Computed values

At the GW (G0W0@r2SCAN) level, S substituting for Br (3-fold site) in Cs3Li2Br5 [Cm] (1 in 15) shows a computed gap between the highest occupied and lowest unoccupied levels of 3.080 eV.
At the DFT-r2SCAN level, a neutral Ir vacancy in CaIr2Zn4 [I4/mmm] (28-atom cell) shows a DOS within ~0.4 eV of E_F of 0.501 states/eV per atom.
According to DFT-HSE06, a B dopant on a C site (B_C) (site 6 of 6) in triclinic ordered Ge1.5Si2.5C3 [P1] (1 of 12 replaced) (remark: doubtful) has a ΔE_sub of -0.47 eV.
According to DFT-HSE06, the (110) face of tetragonal W4Ta5 [I4/mmm] (20.5-Å-thick slab) has an E_vac − E_F of 5.00 eV.